Calculated properties

r2SCAN predicts that VMo2Cr (space group Cmme) has an atomic volume of 14.4 A^3/atom.
r²SCAN+rVV10 predicts that MoAuGeP3 (space group R3m) has a net magnetization of 0.00 μ_B/atom.